Computed values

CaSnN2 (Pna21) by AMSET (on r2SCAN's bands) → mobility of electrons in the photodiode 204.2 cm²/(V s), mobility of holes in the photodiode 9.6 cm²/(V s)
ZrSnTe4 (Cmc21) by AMSET (on HSE06's bands) → mobility of electrons in the photodiode 123.1 cm²/(V s), mobility of holes in the photodiode 156.6 cm²/(V s)
Cs2SbBr5 (I4mm) by AMSET (on r2SCAN's bands) → mobility of electrons in the photodiode 3.1 cm²/(V s), mobility of holes in the photodiode 1.3 cm²/(V s)
AgCuInGaTe4 (I-4, tetragonal) by AMSET (on r2SCAN's bands) → mobility of electrons in the photodiode 3135.6 cm²/(V s), mobility of holes in the photodiode 147.3 cm²/(V s)
ordered Ba0.5Ca0.5Te2 (P4/nbm, tetragonal) by AMSET (on r2SCAN's bands) → mobility of electrons in the photodiode 34.3 cm²/(V s), mobility of holes in the photodiode 53.5 cm²/(V s)
Ca3BiN (P6_3/mmc, hexagonal) by AMSET (on HSE06's bands) → mobility of electrons in the photodiode 463.7 cm²/(V s), mobility of holes in the photodiode 198.6 cm²/(V s)
FeAsS (P21/c), wavelength: 850, thickness: 2000, diameter: 20, bias: 3, gap: HSE06, bands: semilocal by AMSET (on r2SCAN's bands) → mobility of electrons in the photodiode 23.5 cm²/(V s), mobility of holes in the photodiode 27.8 cm²/(V s)
α-Na2PtO3 (C2/c) by AMSET (on r2SCAN's bands) → mobility of electrons in the photodiode 6.7 cm²/(V s), mobility of holes in the photodiode 3.9 cm²/(V s)